Computed values

[HISS] SnSi4Ge2C (space group Cm, No. 8), -3% biaxial strain in the (001) plane: calculated energy gap = 0.0 eV